Compound & Space group & System & Theory & Remark & Result \\
\hline
AgCrTe2 & R-3m & - & DFT (LDA) & - & average DOS within approximately ±0.2 eV of the Fermi level 0.170 states/eV per atom; average electron speed at the Fermi level 3.238 10⁵ m/s; degree of spin polarisation around E$_{F}$ 76.75 %; largest local magnetic moment (spin contribution) 3.471 Bohr magnetons \\
SrSnS2 & Pmn21 & (100) surface, 10.4 Å film & WC & doubtful & VBM depth below vacuum 3.58 eV \\